DFT results

Formula, Symmetry, Functional, Remark, Energy of mixing from Ba2AuO2I and Sr2AuO2I in the R-3m structure [meV/atom]
BaSrAuO2I, C2/m, r2SCAN+D4, doubtful: it includes the strain energy of another functional's geometry, 5.467